Computed values

Task: estimate the RPBE result for Cl at the asymmetric 31° grain boundary (-5 -3 4)/(-3 2 1) in θ-CuAl2 (lowest arrangement found, 3.63 solute atoms per nm²) (remark: not checked against measurements; the solute changed the boundary's structure).
Answer: total segregation energy divided by the number of solute atoms (from the most stable site in bulk CuAl$_{2}$, negative if bound) -1.78 eV